First-principles data

DFT (PBEsol) predicts that orthorhombic PbTa3 (space group Cmcm) has a heat of formation of 0.23 eV atom⁻¹.

r2SCAN meta-GGA gives Mn2AlB2 MAB phase (space group Cmmm) (remark: without LO-TO splitting) a highest phonon wavenumber at q = 0 (without LO–TO splitting) of 920 cm^-1.

rev-vdW-DF2 gives rhombohedral AlAuSr2 (space group R3m) an atomic volume of 34.6 Å^3/atom.

GFN1-xTB (tight binding) predicts that trigonal SnGe6Si (space group P3m1) has a lowest Γ-point phonon frequency excluding acoustic modes (imaginary reported as negative) of 31.77 cm^-1.

PET-OMAD-S (machine-learned potential) predicts that hexagonal SnAlHf4C2 (space group P-6m2) has an arithmetic mean of the Voigt and Reuss shear moduli of 86.22 GPa, a VRH-averaged elastic modulus E of 212.1 GPa, a single-crystal elastic constant C11 of 245.3 GPa, a single-crystal elastic constant C12 of 74.01 GPa, a single-crystal elastic constant C13 of 75.65 GPa and a single-crystal elastic constant C33 of 237.4 GPa.

MACE-MPA-0 (machine-learned potential) gives YNiRh (space group P-6m2) (remark: without LO-TO splitting) a highest phonon wavenumber at q = 0 (without LO–TO splitting) of 235 cm^-1.

revPBE0 predicts that rhombohedral MoWO6 (space group R3m) (under an applied pressure of 6 GPa) has a calculated Eg^dir of 4.200 eV.

r2SCAN meta-GGA predicts that monoclinic ZrLiNaSe3 (space group C2/m) has an atomic volume of 22.5 Å^3/atom.

DD-RSH-CAM predicts that orthorhombic NbKO3 (space group Amm2) has a calculated Eg^dir of 5.426 eV.

SevenNet-l3i5 (machine-learned potential) gives Ca2Cd3Se4Te (space group Cm) an arithmetic mean of the Voigt and Reuss shear moduli of 21.71 GPa, a VRH-averaged elastic modulus E of 57.13 GPa, a Γ-point frequency of the computational cell's topmost phonon branch of 180.4 cm^-1, a Hill-averaged Poisson ratio of 0.316, an aggregate compressional wave velocity VP of 3.836 km/s and a transverse elastic wave velocity in the polycrystal of 1.991 km/s.

DD-PBE0 gives ilmenite-type TiMgO3 (-1.2% uniaxial deformation along [1-100]) a calculated Eg^dir of 5.851 eV. When unstrained TiMgO3 (geikielite, R-3) is measured, the band gap is 3.7 eV.

mBEEF gives tetragonal MgNaRbSe2 (space group I-4m2) an average electron effective mass of 0.28 m_e.

PET-OMat-S (machine-learned potential) gives rhombohedral WRb2CsO3F3 (space group R3) an atomic volume of 20.8 Å^3/atom.

PET-OMAD-S (machine-learned potential) predicts that orthorhombic Rh2BaGeP (space group Fmm2) has an atomic volume of 20.1 Å^3/atom.

DFT (PBEsol) predicts that rhombohedral AlLuSc2O6 (space group R-3) has a bulk modulus B0 of 160 GPa.

r2SCAN meta-GGA gives monoclinic CuMgF4 (space group P21/c) (at the lattice parameters of MgAgF4) a total magnetic moment per atom of 0.17 μB per atom.

r2SCAN+D3(BJ)-ATM predicts that rhombohedral Ta2Sr3O8 (space group R-3m) (remark: doubtful) has a directionally averaged hole effective mass (harmonic mean) of 2.261 m_e.

DFT (PBEsol) predicts that monoclinic Zn2PbSeTe2 (space group Cm) has a heat of formation of -0.34 eV atom⁻¹.

DFT (PBEsol) predicts that CaCu2SiSe2Te2 (space group C2) (remark: doubtful: it relaxed to a cell whose proportions differ from the given one's by over 8%; without LO-TO splitting) has a highest phonon wavenumber at q = 0 (without LO–TO splitting) of 381 cm^-1.

PET-OMAD-S (machine-learned potential) predicts that In4Ga2Sb3As3 (space group P3m1) has an atomic volume of 29.5 Å^3/atom.

HSE06 hybrid DFT gives tetragonal Pb4PdPt (space group P4/mmm) an atomic volume of 25.5 Å^3/atom.

DFT (PBEsol) predicts that tetragonal Ta2Si (space group I4/mcm) (+2.4% isotropic strain within the (110) plane) has an atomic volume of 16.3 Å^3/atom.

DFT (PBEsol) gives tetragonal Cd2MgBeTe4 (space group P-42m) (+1.6% isotropic strain within the (001) plane) an atomic volume of 30.8 Å^3/atom.

PET-OMat-S (machine-learned potential) predicts that monoclinic GaCd3In2Zn2Sr2 (space group C2) (remark: doubtful: it relaxed to a cell whose proportions differ from the given one's by over 8%) has an arithmetic mean of the Voigt and Reuss shear moduli of 16.85 GPa, a VRH-averaged elastic modulus E of 44.31 GPa, a Γ-point frequency of the computational cell's topmost phonon branch of 172.7 cm^-1, an alloy formation enthalpy from the Imm2 parent compounds SrZnInGa2 and SrZnInCd2 of 14.49 meV/atom, a Hill-averaged Poisson ratio of 0.315 and an aggregate compressional wave velocity VP of 3.179 km/s.

r2SCAN meta-GGA predicts that tetragonal ZnMgO2 (space group P4/nmm) (-2% isotropic strain within the (001) plane) has an E_strain of 7.618 meV/atom and a mean in-plane stress σ∥ (positive = tensile) of -6.609 GPa.

r2SCAN meta-GGA predicts that rhombohedral ScK3Cl6 (space group R-3) has an atomic volume of 30.4 Å^3/atom.

HSE06 hybrid DFT gives 3R-WS2 (space group R3m) a calculated VBM–CBM gap of 1.56 eV. As measured, it has an optical gap of 2.07 eV (3R).

DFT (PBEsol) predicts that Ba2AgAs (space group R-3m) has a bulk modulus B0 of 23 GPa.

PET-MAD-S 1.6 (machine-learned potential) gives In2Ga3BAs6 (space group Pmm2) (remark: without LO-TO splitting) a highest phonon wavenumber at q = 0 (without LO–TO splitting) of 554 cm^-1.

HSE06 hybrid DFT predicts that tetragonal AgBO2 (space group I-42d) (remark: doubtful: it includes the strain energy of another functional's geometry) has a heat of formation of -1.50 eV atom⁻¹.

DFT (PBEsol) gives monoclinic Ga2InAlN2As2 (space group Pm) (+1.5% isotropic strain within the (001) plane) an atomic volume of 17.5 Å^3/atom.

HSE06 hybrid DFT gives cubic Sc3SiC (space group Pm-3m) a bulk modulus B0 of 117 GPa.